Simulation summary

| formula | symmetry | functional | formation energy [eV per atom] |
|---|---|---|---|
| InTa$_{2}$N$_{2}$ | P3m1 | r²SCAN | -0.71 |
| Sn3Se7 | P1 | r2SCAN+rVV10 | -0.39 |
| β-tungsten | - | r²SCAN | 0.11 |
| CoMnSe$_{3}$ | P6$_{3}$22 | r2SCAN+rVV10 | -0.46 |